First-principles data

[HSE06] diamond cubic silicon, zinc–copper complex (Zn_Si–Cu_i), net spin 1 μB at charge 0 and 0 μB at charge -1 (remark: such values missed their lab check): emission bandwidth at 0 K for electron capture by a center of charge 0 = 0.12 eV
[r2SCAN] anatase TiO2 in I41/amd, Co on Ti's site, net spin 2 μB at charge +1 and 1 μB at charge 0 (remark: the same atoms are lower as another defect; such values missed their lab check): emission bandwidth at 0 K for electron capture by a center of charge +1 = 0.51 eV
[DD-r2SCAN] monoclinic hafnium oxide in P21/c, #14, interstitial tungsten atom (W_i), net spin 0 μB at charge +2 and 1 μB at charge +1 (remark: a lower electronic state was found; such values missed their lab check): emission bandwidth at 0 K for electron capture by a center of charge +2 = 0.42 eV
[HISS] wurtzite GaN in P63mc, Ca on Ga's site next to Cd on Ga's site, net spin 0 μB at charge 0 and 1 μB at charge -1 (remark: the spin is unsure; may be a broken-symmetry spin state; such values missed their lab check): emission bandwidth at 0 K for electron capture by a center of charge 0 = 0.43 eV
[HSE06] HfZrO4 in Pc, Fe on Hf's site, net spin 5 μB at charge +1 and 6 μB at charge 0 (remark: the same atoms are lower as another defect; the spin is unsure; such values missed their lab check): emission bandwidth at 0 K for electron capture by a center of charge +1 = 0.60 eV
[r2SCAN] 4H-SiC in P63mc, P on C's site next to Ti on Si's site, on the quasi-cubic site of C and the quasi-cubic site of Si, net spin 0 μB at charge +1 and 1 μB at charge 0 (remark: such values missed their lab check): emission linewidth at 0 K for hole capture by the 0 charge state = 0.37 eV
[HISS] alpha-quartz silica in P3221, #154, vacancy–hydrogen complex (V_Si–H_i), net spin 1 μB at charge -2 and 0 μB at charge -3, in a metastable form at charge -2 (remark: one charge is never the lowest (negative U); an unsure charge correction; such values missed their lab check): emission bandwidth at 0 K for electron capture by a center of charge -2 = 0.69 eV, emission linewidth at 0 K for hole capture by the -3 charge state = 0.68 eV
[HISS] rutile SnO2 in P42/mnm, Cr on Sn's site, net spin 2 μB at charge +2 and 1 μB at charge +1 (remark: the spin is unsure; such values missed their lab check): emission bandwidth at 0 K for electron capture by a center of charge +2 = 0.53 eV
[r2SCAN] monoclinic zirconia in P21/c, #14, chlorine substituting for oxygen (Cl_O), on the O site with 3 Zr neighbours at a mean 2.09 Å, net spin 0 μB at charge +1 and 1 μB at charge 0 (remark: the host also self-traps holes; such values missed their lab check): emission linewidth at 0 K for hole capture by the 0 charge state = 0.50 eV
[DD-r2SCAN] α-Al2O3 in R-3c, interstitial Ta, net spin 2 μB at charge -1 and 1 μB at charge -2, in a metastable form at charge -1 (remark: one charge is never the lowest (negative U); such values missed their lab check): emission bandwidth at 0 K for electron capture by a center of charge -1 = 0.65 eV, emission linewidth at 0 K for hole capture by the -2 charge state = 0.66 eV
[HSE06] boron nitride in F-43m, #216, nickel substituting for boron (Ni_B), net spin 3 μB at charge 0 and 2 μB at charge -1 (remark: such values missed their lab check): emission bandwidth at 0 K for electron capture by a center of charge 0 = 0.52 eV, emission linewidth at 0 K for hole capture by the -1 charge state = 0.50 eV
[r2SCAN] diamond (carbon), substitutional niobium (Nb_C), net spin 1 μB at charge 0 and 2 μB at charge -1 (remark: such values missed their lab check): emission bandwidth at 0 K for electron capture by a center of charge 0 = 0.15 eV, emission linewidth at 0 K for hole capture by the -1 charge state = 0.13 eV
[HSE06] zinc-blende indium phosphide, rhenium substituting for indium (Re_In), net spin 1 μB at charge +1 and 0 μB at charge 0 (remark: such values missed their lab check): emission bandwidth at 0 K for electron capture by a center of charge +1 = 0.12 eV, emission linewidth at 0 K for hole capture by the 0 charge state = 0.12 eV
[DD-r2SCAN] cuprite cuprous oxide, nitrogen substituting for oxygen (N_O), net spin 1 μB at charge 0 and 0 μB at charge -1 (remark: such values missed their lab check): emission bandwidth at 0 K for electron capture by a center of charge 0 = 0.12 eV, emission linewidth at 0 K for hole capture by the -1 charge state = 0.12 eV
[r2SCAN] cubic yttrium oxide, fluorine substituting for oxygen (F_O), net spin 0 μB at charge +1 and 1 μB at charge 0 (remark: the host also self-traps holes; such values missed their lab check): emission linewidth at 0 K for hole capture by the 0 charge state = 0.55 eV
[r2SCAN] β-silicon nitride, titanium–hydrogen complex (Ti_Si–H_i), net spin 1 μB at charge 0 and 0 μB at charge -1, in a metastable form at charge -1 (remark: a lower electronic state was found; such values missed their lab check): emission linewidth at 0 K for hole capture by the -1 charge state = 0.64 eV
[HISS] IGZO in P2/m, #10, tungsten–oxygen complex (W_In–O_i), with its cations ordered, on the In site with 6 O neighbours at a mean 2.19 Å, net spin 0 μB at charge +1 and 1 μB at charge 0, in a metastable form at charge +1 (remark: such values missed their lab check): emission linewidth at 0 K for hole capture by the 0 charge state = 0.49 eV
[DD-r2SCAN] rutile GeO2 in P42/mnm, Tc on Ge's site, net spin 2 μB at charge +1 and 3 μB at charge 0 (remark: such values missed their lab check): emission bandwidth at 0 K for electron capture by a center of charge +1 = 0.64 eV
[HSE06] zinc-blende SiGe in F-43m, Ir on Si's site, an ordered alloy, net spin 1 μB at charge 0 and 0 μB at charge -1 (remark: the same atoms are lower as another defect; the spin is unsure; such values missed their lab check): emission linewidth at 0 K for hole capture by the -1 charge state = 0.12 eV
[HSE06] zinc-blende GaP in F-43m, interstitial P, net spin 1 μB at charge 0 and 0 μB at charge -1 (remark: such values missed their lab check): emission linewidth at 0 K for hole capture by the -1 charge state = 0.13 eV
[r2SCAN] wurtzite BeO in P63mc, vacancy of Be, net spin 1 μB at charge -1 and 0 μB at charge -2 (remark: such values missed their lab check): emission bandwidth at 0 K for electron capture by a center of charge -1 = 0.68 eV
[DD-r2SCAN] zinc-blende CdTe in F-43m, Mo on Cd's site, net spin 3 μB at charge +1 and 4 μB at charge 0 (remark: such values missed their lab check): emission bandwidth at 0 K for electron capture by a center of charge +1 = 0.12 eV, emission linewidth at 0 K for hole capture by the 0 charge state = 0.13 eV
[HSE06] beta-gallium oxide in C2/m, #12, bismuth substituting for gallium (Bi_Ga), on the Ga site with 6 O neighbours at a mean 2.00 Å, net spin 0 μB at charge +2 and 1 μB at charge +1 (remark: such values missed their lab check): emission bandwidth at 0 K for electron capture by a center of charge +2 = 0.59 eV
[HSE06] α-germanium, phosphorus–vacancy pair (E center) (P_Ge–V_Ge), net spin 0 μB at charge -1 and 1 μB at charge -2 (remark: the spin is unsure; depends on the cell's size; such values missed their lab check): emission bandwidth at 0 K for electron capture by a center of charge -1 = 0.08 eV, emission linewidth at 0 K for hole capture by the -2 charge state = 0.04 eV
[r2SCAN] rock-salt magnesium oxide, manganese substituting for magnesium (Mn_Mg), net spin 4 μB at charge +1 and 5 μB at charge 0 (remark: such values missed their lab check): emission bandwidth at 0 K for electron capture by a center of charge +1 = 0.83 eV
[r2SCAN] CuAu-I ordered InGaAs2 in P-4m2, Au on Ga's site, net spin 0 μB at charge 0 and 1 μB at charge -1 (remark: the spin is unsure; such values missed their lab check): emission linewidth at 0 K for hole capture by the -1 charge state = 0.07 eV
[HSE06] tetragonal SrTiO3 in I4/mcm, Rh on Ti's site, net spin 1 μB at charge 0 and 0 μB at charge -1 (remark: depends on the cell's size; may include a distortion of the host itself; such values missed their lab check): emission bandwidth at 0 K for electron capture by a center of charge 0 = 0.55 eV
[HISS] bixbyite In2O3 in Ia-3, Ti on In's site next to a vacancy of In, on the In site with 6 O neighbours at a mean 2.18 Å and the In site with 6 O neighbours at a mean 2.19 Å, net spin 2 μB at charge +2 and 1 μB at charge +1 (remark: the same atoms are lower as another defect; such values missed their lab check): emission bandwidth at 0 K for electron capture by a center of charge +2 = 0.50 eV
[r2SCAN] A-lanthanum oxide, carbon substituting for oxygen (C_O), net spin 1 μB at charge +3 and 2 μB at charge +2, in a metastable form at charge +3 (remark: one charge is never the lowest (negative U); such values missed their lab check): emission bandwidth at 0 K for electron capture by a center of charge +3 = 0.47 eV